Computed values

Within DFT (PBE), In (space group I41/amd) is found to have a mean distance to the nearest neighbour of 3.099 Å, a lattice constant a of 5.995 Å, a lattice constant c of 3.140 Å and a mean distance from the In site to its 6 nearest neighbours of 3.112 Å.
TaSbS$_5$ (space group I4mm) was studied in MACE-MPA-0 (machine-learned potential), where its formation energy equals -0.1 eV/atom.
Bi2Sb2P3I3 (space group Cm) (+1% biaxial strain in the (001) plane) was studied in PBE+D3(BJ), where its volume equals 31 Å³/atom.
BeZnSeTe (space group P3m1) was studied in MACE-MPA-0 (machine-learned potential), where its bulk modulus equals 60 GPa.